Simulation summary

HfZrBiSb(11-20) in P-3m1, 10.3 Å film
functional: DFT-r2SCAN
nearest-neighbor distance averaged over all atoms: 2.836 Å
slab thickness d between the centres of the outermost atoms: 8.833 Å
smallest interatomic separation: 2.764 Å

TlHfS2F in P21/m
functional: SevenNet-l3i5 (machine-learned potential)
shear modulus (VRH average): 11.77 GPa
isotropic Young's modulus in the Voigt–Reuss–Hill (VRH) scheme: 31.01 GPa
polycrystalline Poisson's ratio ν (Hill average): 0.318
polycrystalline longitudinal sound velocity: 2.637 km/s
polycrystalline transverse sound velocity: 1.363 km/s
Debye temperature from elastic constants: 156.6 K

TiCoPtGa in I-4m2
functional: DFT-PBEsol
calculated energy band gap: 0.00 eV

SrCo2GeN in Cmcm, (100) surface, 5.8 Å film
functional: DFT-PBEsol
electronic density of states near the Fermi level (within about 0.2 eV): 0.786 states/eV per atom

PtCuZn3Sn2 in P6_3/mmc
functional: DFT-r2SCAN
a-axis length: 4.301 Å
lattice parameter c: 15.37 Å

TiCo2Se3 in P2_1/m, atomically thin sheet, 2 layers
functional: rVV10
cleavage energy Ecl: 0.48 J m⁻²

Sr2AgBi in Fm-3m
functional: r2SCAN+D4
ΔEf: -0.71 eV/atom

Sn2Ge2BSi7 in P1, middle pair
functional: DFT-PBEsol
remark: doubtful: the reference from which the result counts may be unsound
pairwise interaction energy ΔE_int (positive = repulsive): 0.176 eV

MoSn2O6(001) in P4_2/mnm, 9.7 Å film
functional: DFT-r2SCAN
magnetization M: 0.00 Bohr magnetons per atom

TiV6Mn2(100) in C2/m, 4.4 Å film
functional: DFT-r2SCAN
remark: doubtful
E_vac − EF: 3.61 eV

MgY3N(10-10) in R-3c, 5.9 Å film
functional: DFT-r2SCAN
surface formation energy: 1.21 J m⁻²

HfIrGa5 in P4/mmm, Ge dopant on a Ga site (12-fold site), 20% Ge
functional: DFT-HSE06
electronic density of states near the Fermi level (within about 0.4 eV): 0.276 states/eV per atom

CaTi2Ga4 in I4/mmm, neutral Ti vacancy, 28-atom cell
functional: DFT-PBEsol
electronic density of states near the Fermi level (within about 0.4 eV): 0.773 states/eV per atom

HfRu2Ge in Fm-3m, Pb dopant on a Ge site, 1 in 8
functional: PET-MAD-S 1.6 (machine-learned potential)
substitution energy: 1.61 eV

La2Pd2Au3 in C2/m
functional: DFT-r2SCAN
smallest interatomic separation: 2.800 Å

La2CoAlO6 in R-3, (11-20) surface, 5.4 Å film
functional: DFT-r2SCAN
calculated energy band gap: 0.72 eV

Cu in C2/m, Pt substituting for Cu (site 1 of 2), 1 in 27
functional: BEEF-vdW
remark: doubtful: it includes the strain energy of another functional's geometry
substitution energy: -0.59 eV

Ta10Ge7(11-20) in P-31m, 7.7 Å film
functional: DFT-PBEsol
calculated energy band gap: 0.00 eV

CaLa3Pt2(110) in Pmc2_1, 13.0 Å film
functional: DFT-r2SCAN
E_vac − EF: 2.64 eV

CdHgZn2Se4 in Pm
functional: DFT-PBEsol
remark: doubtful: the gap is so narrow that the bands may be inverted
hole effective mass (harmonic mean over directions): 0.078 m0

Zr3Ti3Ge2P in P-62m, neutral Ti vacancy, 27-atom cell, from the pure elements
functional: MACE-MPA-0 (machine-learned potential)
energy of formation: 2.27 eV

SrPt4Sb4P2 in Cc
functional: DFT-r2SCAN
ΔEf: -0.73 eV/atom

CoAuSn4 in R-3m
functional: DFT-PBEsol
bulk modulus K: 90 GPa

ScBiS2(010) in C2/c, 3.6 Å film
functional: DFT-PBEsol
calculated energy band gap: 0.00 eV

Sn2PbP2Se6 in P-3
functional: DFT-PBEsol
bulk modulus K: 38 GPa

Sr6AgCu in P-31c, Cd dopant on an Ag site, 1 in 4
functional: DFT-r2SCAN
a-axis length: 7.668 Å
lattice parameter c: 14.60 Å
mean distance between the dopant and its 6 nearest neighbours: 3.281 Å
relative change in volume per atom: 0.935 %

LiBeAs(11-20) in P6_3mc, 3.8 Å film
functional: DFT-HSE06
electron affinity χ: 2.51 eV

MgTiAu4 in P4/mmm, (110) surface, 7.2 Å film
functional: DFT-HSE06
remark: doubtful: it includes the strain energy of another functional's geometry
surface formation energy: 1.10 J m⁻²

Ni3Fe(110) in P4/mmm, 3.5 Å film
functional: DFT-HSE06
electronic density of states near the Fermi level (within about 0.2 eV): 0.168 states/eV per atom
spin polarisation of the electronic states near the Fermi level: 69.91 %
highest spin moment of any atom: 3.350 Bohr magnetons

RuPt14Pd in P4/mmm, neutral Pd on the Pt site (site 5 of 5), 32-atom cell, from the pure elements
functional: r2SCAN+SOC
remark: doubtful: it includes the strain energy of another functional's geometry
energy of formation: -0.06 eV

V3Mn2Co(110) in P4/mmm, 4.0 Å film
functional: DFT-r2SCAN
remark: doubtful
electronic density of states near the Fermi level (within about 0.2 eV): 0.893 states/eV per atom
spin polarisation of the electronic states near the Fermi level: -28.35 %
highest spin moment of any atom: 2.441 Bohr magnetons

GeS2 (germanium disulfide) in Fdd2, Cd dopant on a Ge site (site 1 of 2), 1 in 12
functional: N12
remark: doubtful: it includes the strain energy of another functional's geometry
substitution energy: 1.52 eV